Computed values

DFT-HSE06 run on KTl3Se2O6 (C2/m) finished: computed band gap = 3.65 eV
DFT-r2SCAN run on GaZn2Au7 (C2/c) finished: volume = 16.8 Å³/atom
DFT-r2SCAN run on Al2ScY2 (P4/mbm) finished: unscreened plasma energy of free electrons = 2.17 eV, least unscreened plasma energy over polarisations = 2.02 eV, lowest plasmon = 13.02 eV, plasmonic quality −ε1/ε2 at 633 nm = 0.42, sunlight absorbed by an opaque piece = 43 %, daylight through a 10 nm film = 42 %
DFT-r2SCAN run on Bi3PtPd12 (P4/mmm) finished: formation energy = -0.19 eV/atom
DFT-r2SCAN run on HgPbF6 (R-3) finished: hole mass (in the ab plane) = 2.9 m_e, hole mass (along c) = 1.6 m_e
DFT-r2SCAN run on In2AgMg (R-3m) finished: interband ε2 (3 eV) = 7.7, interband ε2 (5 eV) = 1.7
DFT-r2SCAN run on Sn3Ca2Sr5N2 (Cmmm) finished: plasma frequency = 1.58 eV, rms Fermi velocity = 4.27 ×10⁵ m/s, resistivity times mean free path = 91.3 ×10⁻¹⁶ Ω m², lowest plasma frequency = 0.65 eV, highest plasma frequency = 2.00 eV, resistivity times mean free path along best axis = 58.6 ×10⁻¹⁶ Ω m²
r2SCAN+rVV10 shifted to the HSE06 gap run on Cd4AsTe2I (I-42m) finished: refractive index at long wavelengths = 2.65, electronic permittivity = 7.02, refractive index at 589 nm = 2.96, birefringence at long wavelengths = 0.008, birefringence at 589 nm = 0.053, onset of direct absorption at 1 per μm = 1.56 eV
DFT-r2SCAN run on Al2Mg2SrN4 (Cm) finished: electron effective mass = 0.32 m_e
r2SCAN+rVV10 run on Sc2Tl3SbSe6 (C2/m) finished: mean Bader charge (Tl) = 0.56 e, mean Bader charge (Sc) = 1.79 e, mean Bader charge (Sb) = 1.08 e, mean Bader charge (Se) = -1.06 e
DFT-r2SCAN run on Li3TmBi2Se6 (C2/m) finished: hole mass (at 11° from a) = 0.18 m_e, hole mass (at 11° from the normal to the ab plane) = 0.74 m_e, hole mass (along b) = 1.2 m_e
DFT-r2SCAN run on AlIrNiHf (F-43m) finished: formation energy = -0.86 eV/atom
DFT-r2SCAN run on RuV2Ta (F-43m) finished: absorption of a small sphere in water (400 to 700 nm) = 10 μm²/μm³, absorption of a small sphere in water (700 to 1350 nm) = 3.3 μm²/μm³
r2SCAN+rVV10 run on SbSe2 (C2/m) finished: nearest neighbours (Se–Se) = 2.38 Å, nearest neighbours (Sb–Se) = 2.58 Å
DFT-r2SCAN run on Cu4BaSb2 (R-3m) finished: interband ε2 (3 eV) = 13, interband ε2 (5 eV) = 7.6
DFT-r2SCAN run on SnIn2Ni9 (P4/mmm) finished: plasma frequency = 3.45 eV, rms Fermi velocity = 2.67 ×10⁵ m/s, resistivity times mean free path = 14.4 ×10⁻¹⁶ Ω m², lowest plasma frequency = 3.26 eV, highest plasma frequency = 3.54 eV, resistivity times mean free path along best axis = 13.7 ×10⁻¹⁶ Ω m²
DFT-r2SCAN run on Zr2CBi (R-3m) finished: resistivity times mean free path along worst axis = 34.2 ×10⁻¹⁶ Ω m²
DFT-r2SCAN run on Pd4Sr3P4 (Pmmm) finished: volume = 19.8 Å³/atom
r2SCAN+U shifted to the HSE06 gap run on Sr3LaFe2Ta2O12 (P1) finished: refractive index at 589 nm (at 37° from b) = 2.23, refractive index at 589 nm (at 37° from a) = 2.24, refractive index at 589 nm (at 9° from c) = 2.30
DFT-r2SCAN run on Zn5Pt4Rh (P4/mmm) finished: electrons per atom (filled shells, Rh 4d) = 8.8, band centre from the Fermi level (filled shells, Rh 4d) = -2.15 eV, electrons per atom (filled shells, Pt 5d) = 9.3, band centre from the Fermi level (filled shells, Pt 5d) = -3.55 eV, electrons per atom (filled shells, Zn 3d) = 10, band centre from the Fermi level (filled shells, Zn 3d) = -7.40 eV
DFT-r2SCAN run on InScY (P63/mmc) finished: interband ε2 (3 eV) = 12, interband ε2 (5 eV) = 9.3
DFT-r2SCAN run on EuRhAl4Si2 (P4/mmm) finished: field gradient Vzz (Al) = 2.55 ×10²¹ V/m², field gradient's asymmetry (Al) = 0.78, quadrupole coupling size (Al) = 9.03 MHz, highest NQR line (Al) = 2.48 MHz, field gradient Vzz (Si) = 1.02 ×10²¹ V/m², field gradient's asymmetry (Si) = 0.00
DFT-r2SCAN run on GaRu3Nb2 (P4/mmm) finished: plasma frequency = 3.90 eV, rms Fermi velocity = 3.49 ×10⁵ m/s, resistivity times mean free path = 13.1 ×10⁻¹⁶ Ω m², lowest plasma frequency = 1.42 eV, highest plasma frequency = 4.68 eV, resistivity times mean free path along best axis = 9.32 ×10⁻¹⁶ Ω m²
DFT-r2SCAN run on ThPr2S5 (Pnma) finished: shear modulus = 40.0 GPa, Young's modulus = 102 GPa, Poisson ratio = 0.27, density = 5.83 g/cm³, hydrostatic bulk modulus = 74.2 GPa, universal anisotropy index = 0.10
DFT-r2SCAN run on MoHf2Sb (P4/mmm), Mössbauer hyperfine parameters of 121Sb finished: isomer shift against InSb (Sb) = 2.27 mm/s, quadrupole coupling (Sb) = -5.08 mm/s, field gradient Vzz (Sb) = 11.6 ×10²¹ V/m², field gradient's asymmetry (Sb) = 0.00
r2SCAN+rVV10 run on TiLaRbS4 (P21/m) finished: distance to the next valence band = 0.04 eV
DFT-r2SCAN run on Ti8ON4 (P-4m2) finished: plasma frequency = 2.82 eV, rms Fermi velocity = 2.41 ×10⁵ m/s, resistivity times mean free path = 17.1 ×10⁻¹⁶ Ω m², lowest plasma frequency = 2.77 eV, highest plasma frequency = 2.91 eV, resistivity times mean free path along best axis = 16.6 ×10⁻¹⁶ Ω m²
DFT-r2SCAN run on ZnAuPdMn (I-4m2) finished: magnetic moment = 1.09 μB/atom
DFT-r2SCAN run on CoCrTa (Imma) finished: interband ε2 (0.5 eV) = 77, interband ε2 (0.75 eV) = 62, interband ε2 (1 eV) = 50, interband ε2 (1.25 eV) = 40, interband ε2 (1.5 eV) = 34, interband ε2 (2 eV) = 33
DFT-r2SCAN run on BeSe (beryllium selenide) (P42/mnm) finished: mean Bader charge (Be) = 1.64 e, mean Bader charge (Se) = -1.64 e
DFT-HSE06 run on Cr10Ni3O18 (P-3) finished: computed least direct gap = 3.97 eV
DFT-r2SCAN run on Sn2Pt2TaSc (Pmn21) finished: volume = 20.8 Å³/atom